Computed values

Compound	Case	Theory	Remark	Result
CCHCCHCHCC adsorbed on Ru(0001) already carrying 7.9 O adatoms per square nanometre	1.02 nm² of surface per periodic cell	RPBE//rev-vdW-DF2	the same calculation in rev-vdW-DF2 missed its lab check on clean surfaces	formation energy referenced to gas-phase CH4 and H2 12.13 eV; ΔΔE_ads vs. clean surface (positive = weaker binding) 2.59 eV
CH3CH2CH adsorbed on the Mo (321) facet	-	RPBE//rev-vdW-DF2	the same calculation in rev-vdW-DF2 missed its lab check	formation energy referenced to gas-phase CH4 and H2 2.49 eV